Pd2Au8Ag (space group C2/m) | r2SCAN | D(E) averaged from about 0.4 eV below to about 0.4 eV above E_F: 0.304 states/eV per atom
AuMgY₂, film, in (110) orientation,, ≈8 Å thick, Au → Hg substitution at the outermost Au sites | PBEsol | D(E) averaged from about 0.2 eV below to about 0.2 eV above E_F: 1.355 states/eV per atom
Bi₄SiTe₇ (space group P3̄m1), point defect Pb_Bi (site 1 of 2), 1 out of 16 | r2SCAN+rVV10 | substitutional energy: -0.05 eV
Mg3Rh2NiIn3 (space group P-62m), (10-10) surface, 13.1 Å film | r2SCAN+rVV10 | vacuum work function: 4.19 eV
MgCd3ZnTe5 (space group R3m), (11-20) surface, 9.0 Å film | LDA | CBM depth below vacuum: 3.82 eV
Au₂Mg₄Pd (0001) (space group R3̄m), film 21.9 angstroms in thickness | LDA | D(E) averaged from about 0.2 eV below to about 0.2 eV above E_F: 0.353 states/eV per atom
Cu₂S₃Sn (space group Cmc2₁) | HSE06 | calculated minimum direct band gap: 0.768 eV
Co₃FeSi₄ (space group R3), neutral point defect Co_Si (next to 5 Co, 2 Fe and 6 Si), 32-atom supercell | r2SCAN | mean outward displacement of first-shell atoms from the defect site: 0.001 Å | largest displacement magnitude among host-lattice atoms: 0.106 Å
AuCuSi₂ (space group P2/m), neutral point defect Si_Cu, 32-atom supercell | PBEsol | D(E) averaged from about 0.4 eV below to about 0.4 eV above E_F: 0.230 states/eV per atom
HfSe₃Zr (space group R3̄) | rSCAN | D(E) averaged from about 0.4 eV below to about 0.4 eV above E_F: 0.454 states/eV per atom
Au₃Cu₂Pd₃ (100) (space group Immm), film 5.9 angstroms in thickness | r2SCAN | vacuum work function: 4.99 eV
laitakarite (Bi4Se3) (space group R-3m), P substituting for Bi (3-fold site), 1 in 16 | vdW-DF3-opt1 (remark: doubtful: it includes the strain energy of another functional's geometry) | substitutional energy: 0.34 eV